First-principles data

Calculations on Au4Ag4Sn(110) in #139 (film 12.6 angstroms in thickness) with DFT-HSE06 yield a calculated band-gap energy of 0.00 eV. Calculations on the Al_V defect in V2GaC MAX phase (1/16 substitution) with DFT-r2SCAN yield a cell length a of 2.916 Å, a lattice parameter c of 12.84 Å, an average distance from the dopant site to its 3 nearest neighbors of 2.052 Å and a change in average atomic volume of 0.474 %. Calculations on SrIrRh2In4 in #12 with PET-OMat-S (machine-learned potential) yield a V/N of 22.0 Å^3/atom. With MS-B86bl, we obtain for a (001) film of PtPd3Ag2 (thickness: approx. 8 Å, indexing: ordered cell) a density of electronic states g(E) within roughly 0.2 eV on either side of the Fermi level of 1.094 states/eV per atom. Calculations on the S_Te defect in VPt2Se4Te2 in #12 (1/6 substitution) with r²SCAN+D3(BJ) yield a substitution energy E_sub of -0.39 eV. Calculations on the neutral O_i defect in MgGa2SnN4 in #6 (32-atom supercell, referenced to the pure elements) with DFT-HSE06 yield a formation energy E_f of 0.69 eV. Calculations on tetragonal V5Si3(101) (film 6.3 angstroms in thickness) with DFT-HSE06 yield an E_vac − E_F of 4.12 eV. With WC, we obtain for Ti3Rh4Au(10-10) in #166 (film 6.3 angstroms in thickness) a density of electronic states g(E) within roughly 0.2 eV on either side of the Fermi level of 0.827 states/eV per atom. With SevenNet-0 (machine-learned potential), we obtain for the neutral V_Tl defect in KTlAu2Te2 in #164 (24-atom supercell, referenced to the pure elements) a formation energy E_f of 0.52 eV. Calculations on the neutral Sn_La defect (site 1 of 2) in La8Sn5Te in #82 (28-atom supercell, referenced to the pure elements) with DFT-HSE06 (remark: doubtful: it includes the strain energy of another functional's geometry) yield a formation energy E_f of 1.37 eV. With DFT-r2SCAN, we obtain for CoAsO4 in #74 a calculated widest DOS gap near the Fermi level E_F of 1.975 eV and a calculated E_gap (HOMO-LUMO) of 1.975 eV. Calculations on the neutral V_Se defect (next to 6 La) in CaLa3Se4 in #221 (32-atom supercell, referenced to the pure elements) with DFT-HSE06 (remark: doubtful: it includes the strain energy of another functional's geometry) yield a formation energy E_f of 4.65 eV. With PET-MAD-S 1.6+D3(BJ) (machine-learned potential), we obtain for InGa5Se5S in #8 an enthalpy of formation of -0.70 eV/atom. Calculations on tetragonal CsAgCl2(100) (film 7.4 angstroms in thickness) with HSEsol yield an E_vac − E_CBM of 2.50 eV. Calculations on Pb substituting for Ga (site 2 of 2) in Ag12Ga3Sn in P4/mmm (1 in 6) with DFT (LDA) yield a density of electronic states g(E) within roughly 0.4 eV on either side of the Fermi level of 0.314 states/eV per atom. With DFT-HSE06, we obtain for the (100) surface of GaAlNAs in Pmn21 (13.9 Å film) an E_vac − E_CBM of 3.90 eV. Calculations on the (010) surface of AuSnInSe3 in Cmcm (13.9 Å film) with DFT-HSE06 yield a mean nearest-neighbour (NN) spacing of 2.589 Å, a vertical distance between the film's topmost and bottommost nuclei of 12.73 Å and a smallest interatomic separation of 2.422 Å. Calculations on Ag4Zn3(100) in #139 (film 7.6 angstroms in thickness) with HISS (remark: doubtful: it includes the strain energy of another functional's geometry) yield a γ_surf of 1.05 J/m². With PBEsol+DMFT, we obtain for the Zr_Ba defect in Ba2CuO3 in #71 (1/10 substitution) a max. long-lived d moment (PM state) of 0.004 μ_B and a maximum instantaneous local moment of a d shell of 0.257 μ_B. Calculations on the Sb_As defect in Zn2Si2P3As in #5 (1/4 substitution) with r²SCAN0 yield a calculated widest DOS gap near the Fermi level E_F of 2.603 eV and a calculated E_gap (HOMO-LUMO) of 2.603 eV. With HSE06+D3, we obtain for ZrWMoS6 in #8 a calculated direct gap E_g,dir of 0.921 eV. With TM, we obtain for ZrNbTi6Si8 in #10 a density of electronic states g(E) within roughly 0.4 eV on either side of the Fermi level of 0.597 states/eV per atom. With PET-OMat-S (machine-learned potential), we obtain for Sc2Ni3Zn in #194 a lowest optical phonon frequency at Γ (imaginary shown as negative) of 81.00 1/cm. Calculations on VMo(111) in #227 (film 10.5 angstroms in thickness) with DFT-PBEsol yield a γ_surf of 3.44 J/m².